Crystal  Space group  System  Theory  Largest local magnetic moment (spin contribution) [Bohr magnetons]
Al3PAsSb  P3m1  neutral Sb vacancy, 24-atom cell  PBEsol+D3  0.071
Al6P5As  P3m1, No. 156  neutral V_P (site 2 of 5), supercell size: 36 atoms  PBE  0.068
CdMnZnTe3 (010) surface  Imm2, No. 44  slab thickness = 8.8 Å  PW91+U  4.555
TiPtSi  F-43m  neutral Ti-on-Pt antisite, 24-atom cell  WC  1.048
VOF  R-3m  -  PBEsol  1.926
Ti5SiN8  I-4  neutral Ti vacancy (site 1 of 2), 28-atom cell  r2SCAN  0.471
Ge5Si7  P3m1  neutral Ge vacancy (site 4 of 5), 36-atom cell  LDA  0.000
MnGeCl6  R3, No. 146  2D slab, 1-layer-thick film  rev-vdW-DF2  4.374